First-principles data

formula & symmetry & system & functional & remark & work function φ [eV] \\
\hline
intermetallic CaSn₂(11-20) slab & R-3m & slab thickness = 4.4 Å & r2SCAN & - & 3.5 \\
intermetallic MgNb₂Rh₃(101) slab & P4/mmm & slab thickness = 11.2 Å & r2SCAN & - & 4.0 \\
calcium palladium antimonide CaPd₂Sb & Pnma & (001) facet, slab thickness = 9.1 Å & LDA & - & 3.9 \\
RuCoNiAl & I-4m2 & (100) surface, 5.4 Å film & HSE06 & doubtful & 4.3 \\
intermetallic Ta₄FeCo(100) slab & I422 & slab thickness = 12.1 Å & HSE06 & - & 3.4 \\
yttrium hafnium antimonide YHfSb & - & film, in (100) orientation,, ≈8-Å-thick layer, indices in the ordered crystal's lattice basis & HSE06 & - & 3.8 \\
Sc2RhPd & P4/mmm & (110) surface, 11.3 Å film & vdW-DF-cx & - & 3.4 \\
K2TcCl6 & - & (111) film, about 11 Å thick, with Cs for the outermost K & vdW-DF3-opt1 & - & 5.0 \\
Zr2IrP & P21/m & (010) surface, 5.7 Å film & PBEsol & - & 3.7 \\
intermetallic TaPt(110) slab & P4/nmm & slab thickness = 9.4 Å & LDA & - & 4.7 \\
intermetallic NbW₄Mo(100) slab & C2/m & slab thickness = 3.9 Å & SG4 & - & 4.3 \\
Ta2Se & P4/nmm & sheet, 3 layers & HSE06+D3(BJ) & - & 3.6 \\
Ba4 Bi1 O1 P1(100) slab & I4mm & slab thickness = 12.8 Å & HSE06 & - & 2.6 \\
intermetallic V₂Ru₂Ga(010) slab & Cmcm & slab thickness = 10.6 Å & LDA & - & 5.2 \\
intermetallic Sc₂Pt₂Ga₃Al(010) slab & Cm & slab thickness = 6.3 Å & PBEsol & - & 4.4 \\
intermetallic Rh₂In₃(0001) slab & P-3m1 & slab thickness = 10.9 Å & LDA & - & 4.6 \\